DFT results

Formula, Symmetry, System, Method, Result
CeY3N4, Pm-3m, (100)-oriented surface, r2SCAN meta-GGA, γ_surf 1.0 J/m^2
K2CaSnO4, Pbcm, -, r2SCAN+rVV10, formation energy per atom -2.2 eV/atom